Computed values

Q: What does PBEsol + Boltzmann transport with a constant relaxation time give for epsilon-Au3In (r2SCAN structure, axes a < c < b) (remark: the same calculation in r2SCAN missed its lab check on Hall coefficients for a constant mean free path; the mean Hall coefficient's sign depends on the scattering that is assumed)?
A: The ordinary weak-field Hall coefficient at 295 K (negative if electron-like) (field along a) is 0.049 ×10⁻¹⁰ m³/C, the ordinary weak-field Hall coefficient at 295 K (negative if electron-like) (field along b) is 0.049 ×10⁻¹⁰ m³/C, the ordinary weak-field Hall coefficient at 295 K (negative if electron-like) (field along c) is 0.235 ×10⁻¹⁰ m³/C and the ordinary weak-field Hall coefficient at 295 K (negative if electron-like) (averaged over directions) is 0.111 ×10⁻¹⁰ m³/C.

Q: What does r²SCAN + Boltzmann transport with a constant mean free path give for shandite Rh3Tl2S2 (r2SCAN structure) (remark: this method missed its lab check)?
A: The ordinary weak-field Hall coefficient at 295 K (negative if electron-like) (field along a) is 4.44 ×10⁻¹⁰ m³/C, the ordinary weak-field Hall coefficient at 295 K (negative if electron-like) (field along c) is 7.79 ×10⁻¹⁰ m³/C and the ordinary weak-field Hall coefficient at 295 K (negative if electron-like) (averaged over directions) is 5.56 ×10⁻¹⁰ m³/C.

Q: What does RPBE + Boltzmann transport with electron-phonon scattering give for nickel monotelluride (space group R-3m, rhombohedral) (remark: the same calculation in r2SCAN missed its lab check on Hall coefficients for a constant mean free path; without dispersion, so weakly bound layers or chains may lie too far apart)?
A: The ordinary weak-field Hall coefficient at 295 K (negative if electron-like) (field along a) is 2.28 ×10⁻¹⁰ m³/C, the ordinary weak-field Hall coefficient at 295 K (negative if electron-like) (field along c) is 4.36 ×10⁻¹⁰ m³/C, the ordinary weak-field Hall coefficient at 295 K (negative if electron-like) (averaged over directions) is 2.97 ×10⁻¹⁰ m³/C and the phonon-limited Hall mobility at 295 K (from the means over directions) is 8.8 cm²/(V s).

Q: What does LAK + Boltzmann transport with a constant relaxation time give for YRh2Si2 (space group I4/mmm, tetragonal) (r2SCAN structure) (remark: the same calculation in r2SCAN missed its lab check on Hall coefficients for a constant mean free path)?
A: The ordinary weak-field Hall coefficient at 295 K (negative if electron-like) (field along a) is 6.88 ×10⁻¹⁰ m³/C, the ordinary weak-field Hall coefficient at 295 K (negative if electron-like) (field along c) is 6.83 ×10⁻¹⁰ m³/C and the ordinary weak-field Hall coefficient at 295 K (negative if electron-like) (averaged over directions) is 6.86 ×10⁻¹⁰ m³/C.

Q: What does LAK + Boltzmann transport with a constant mean free path give for NiAs-type AuSn (r2SCAN structure) (remark: the same calculation in r2SCAN missed its lab check)?
A: The ordinary weak-field Hall coefficient at 295 K (negative if electron-like) (field along a) is -1.23 ×10⁻¹⁰ m³/C, the ordinary weak-field Hall coefficient at 295 K (negative if electron-like) (field along c) is -2.22 ×10⁻¹⁰ m³/C and the ordinary weak-field Hall coefficient at 295 K (negative if electron-like) (averaged over directions) is -1.56 ×10⁻¹⁰ m³/C.

Q: What does r²SCAN + Boltzmann transport with a constant mean free path give for LuPb3 (space group Pm-3m, cubic) (r2SCAN structure) (remark: this method missed its lab check)?
A: The ordinary weak-field Hall coefficient at 295 K (negative if electron-like) is 2.45 ×10⁻¹⁰ m³/C.

Q: What does LAK + Boltzmann transport with a constant relaxation time give for LaRhIn5 (space group P4/mmm) (r2SCAN structure) (remark: the same calculation in r2SCAN missed its lab check on Hall coefficients for a constant mean free path)?
A: The ordinary weak-field Hall coefficient at 295 K (negative if electron-like) (field along a) is 2.62 ×10⁻¹⁰ m³/C, the ordinary weak-field Hall coefficient at 295 K (negative if electron-like) (field along c) is -3.15 ×10⁻¹⁰ m³/C and the ordinary weak-field Hall coefficient at 295 K (negative if electron-like) (averaged over directions) is 0.695 ×10⁻¹⁰ m³/C.

Task: estimate the r²SCAN + SOC + Boltzmann transport with a constant mean free path result for LuNi2Si2 (space group I4/mmm, tetragonal) (r2SCAN structure) (remark: the same calculation in r2SCAN missed its lab check).
Answer: ordinary weak-field Hall coefficient at 295 K (negative if electron-like) (field along a) 0.556 ×10⁻¹⁰ m³/C, ordinary weak-field Hall coefficient at 295 K (negative if electron-like) (field along c) -0.669 ×10⁻¹⁰ m³/C and ordinary weak-field Hall coefficient at 295 K (negative if electron-like) (averaged over directions) 0.147 ×10⁻¹⁰ m³/C